r2SCAN+rVV10 with independent particles and HSE06's gap, at 589 nm gives rhombohedral ZrIn2Br3Cl3 in R3 a birefringence at 589 nm, if that lies below the direct gap of 0.091 and a refractive index at 589 nm, if that lies below the direct gap of 2.29.
r2SCAN+rVV10 with independent particles and HSE06's gap, at 589 nm gives monoclinic TcO3F (pertechnetyl fluoride) in P2_1/c a birefringence at 589 nm, if that lies below the direct gap of 0.464 and a refractive index at 589 nm, if that lies below the direct gap of 2.35.
r2SCAN with independent particles and HSE06's gap, at 589 nm gives orthorhombic Ti3O3N2 in Cmcm a birefringence at 589 nm, if that lies below the direct gap of 0.409 and a refractive index at 589 nm, if that lies below the direct gap of 2.81.
r2SCAN with independent particles and HSE06's gap, at 589 nm gives tetragonal MoMgBa2N4 in I-4 a birefringence at 589 nm, if that lies below the direct gap of 0.185 and a refractive index at 589 nm, if that lies below the direct gap of 2.58.
r2SCAN with independent particles and HSE06's gap, at 589 nm predicts that monoclinic Mo2Sb3BO12 in C2/c has a birefringence at 589 nm, if that lies below the direct gap of 0.205 and a refractive index at 589 nm, if that lies below the direct gap of 2.38.
r2SCAN with independent particles and HSE06's gap, at 589 nm gives orthorhombic GaInBeF4 in Pnma a birefringence at 589 nm, if that lies below the direct gap of 0.342 and a refractive index at 589 nm, if that lies below the direct gap of 2.04.
r2SCAN with independent particles and HSE06's gap, at 589 nm predicts that hexagonal Mo3Zn2O8 in P6_3mc has a birefringence at 589 nm, if that lies below the direct gap of 0.635 and a refractive index at 589 nm, if that lies below the direct gap of 2.77.
r2SCAN+rVV10 with independent particles and HSE06's gap, at 589 nm predicts that monoclinic W5Cu6S10Br6 in Cm has a birefringence at 589 nm, if that lies below the direct gap of 0.503 and a refractive index at 589 nm, if that lies below the direct gap of 2.92.
r2SCAN with independent particles and HSE06's gap, at 589 nm predicts that orthorhombic Ti12Hg7Sr5O36 in Immm has a birefringence at 589 nm, if that lies below the direct gap of 0.082.
r2SCAN+rVV10 with independent particles and HSE06's gap, at 589 nm predicts that tetragonal barium peroxide has a birefringence at 589 nm, if that lies below the direct gap of 0.144 and a refractive index at 589 nm, if that lies below the direct gap of 1.85.
r2SCAN with independent particles and HSE06's gap, at 589 nm gives orthorhombic Li2B2S5 in Cmcm a birefringence at 589 nm, if that lies below the direct gap of 0.478 and a refractive index at 589 nm, if that lies below the direct gap of 2.13.
r2SCAN with independent particles and HSE06's gap, at 589 nm gives antifluorite potassium selenide a birefringence at 589 nm, if that lies below the direct gap of 0.000 and a refractive index at 589 nm, if that lies below the direct gap of 1.89.